At the DFT (r2SCAN) level, Ru-99 Mossbauer data on Ta$_{5}$Ru$_{6}$Ga in Immm shows a site-averaged isomer shift δ$_{IS}$ (rel. to Ru metal) of -0.13 mm/s.
According to DFT (r2SCAN), CrRh$_{3}$Pt$_{2}$ in Cmmm has an electronic density of states N(E$_{F}$) with SO coupling of 1.19 per eV per atom and a cohesive energy E$_{c}$ including the spin-orbit interaction of 5.06 eV per atom.
According to DFT (r2SCAN), MgPd$_{5}$Pt$_{6}$ in Immm has a lightness (L*) of 88, a colour parameter a* of 0.00, a colour coordinate b* of 4 and a CIELAB chroma C* of 4.
According to DFT (r2SCAN), LaMnCoP$_{2}$ in I$\bar{4}$m2 has a n(La 5d) per atom summed over filled states of 2.2, a n(La 4f) per atom summed over filled states of 0.2, a lanthanum 4f band centre (filled states only, Fermi level at zero) of -2.01 eV, a n(Mn 3d) per atom summed over filled states of 5.8, a manganese 3d band centre (filled states only, Fermi level at zero) of -2.74 eV and a n(Co 3d) per atom summed over filled states of 7.9.
At the r2SCAN + SOC level, Li$_{2}$Zn(CO$_{3}$)$_{2}$ in R$\bar{3}$ shows a spin splitting of the valence band of 0.00 meV, a valence-band spin-splitting constant of 0.00 eV Å, a magnitude of the conduction-band spin splitting of 0.00 meV and a SOC-induced spin-splitting parameter α (conduction band) of 0.00 eV Å.
At the r2SCAN+U shifted to the HSE06 gap level, CaLaCoNbO6 in Pc shows a refractive index (589 nm, 20° from c) of 2.20, a refractive index at 589 nm in a direction 15° from the a axis of 2.22 and a b-axis refractive index at 589 nm of 2.23.
At the DFT (r2SCAN) level, Mn$_{2}$GaN in P6$_{3}$/mmc shows a formation energy of -0.42 eV per atom.
According to DFT (r2SCAN), V$_{2}$ZnAl in P4/mmm has a slope of ln(magnetic moment) vs. ln(volume) of 1.85 and an incompressibility K of 117 GPa.
At the DFT (r2SCAN) level, MgAg$_{2}$In in Fm$\bar{3}$m shows an elastic shear modulus of 26.0 GPa, a modulus of elasticity in tension of 70.3 GPa, a Poisson's ratio σ of 0.35, a density ρ of 7.87 g/cm^3, an incompressibility K of 80.1 GPa and a universal anisotropic index of 7.0.
At the DFT (r2SCAN) level, HfTiAuN in Cmcm (remark: metallic, and in good metals electrons carry most of the heat) shows a bulk-to-shear modulus ratio of 2.25, a v$_{l}$ of 4.96 km s⁻¹, a transverse sound velocity of 2.62 km s⁻¹, a mean acoustic wave velocity of 2.93 km s⁻¹, a T$_{D}$ of 359 K and a minimum phonon thermal conductivity of 0.96 W/(m K).
According to r2SCAN+rVV10, Ba$_{3}$Pt$_{2}$Bi$_{3}$ in Cmcm has a reflectance trough wavelength of 690 nm and a reflectivity at the bottom of the spectral dip of 34 %.
According to r2SCAN+rVV10, Ba$_{2}$MnTeSe$_{2}$ in Pnma has an elastic constant C$_{11}$ of 61.2 GPa, an elastic constant C$_{12}$ of 31.0 GPa, an elastic constant C$_{13}$ of 25.2 GPa, an elastic constant C$_{22}$ of 67.6 GPa, an elastic constant C$_{23}$ of 23.8 GPa and an elastic constant C$_{33}$ of 66.2 GPa.
According to r2SCAN+rVV10, BaYCuTe$_{2}$S in Cmcm has a n(Ba 5p) per atom summed over filled states of 6.0, a barium 5p band centre (filled states only, valence band top at zero) of -13.37 eV, a n(Y 4d) per atom summed over filled states of 2.0, a n(Cu 3d) per atom summed over filled states of 9.8, a copper 3d band centre (filled states only, valence band top at zero) of -2.05 eV and a n(Te 5s) per atom summed over filled states of 1.8.
According to DFT (r2SCAN), Y$_{6}$AlSe$_{3}$S$_{2}$ in C2/m has a S NQCC (absolute value) of 0.996 MHz and a position of the highest-frequency peak in the sulfur NQR spectrum of 0.513 MHz.
At the DFT (r2SCAN) level, RbSrGaF$_{6}$ in P312 shows an electron effective mass of 0.60 m₀.
At the r2SCAN + SOC level, Ge$_{3}$As$_{2}$P in C2/m shows a r2SCAN band gap with spin-orbit coupling of 0.77 eV.